First-principles data

formula & case & theory & remark & E$_{vac}$ − E$_F$ [eV] \\
\hline
Cd4S2SeTe & sheet & DFT (PBE) & doubtful & 4.58 \\
NbTeSe & sheet & HSEsol & doubtful: this k-mesh is coarse for a metal & 4.91 \\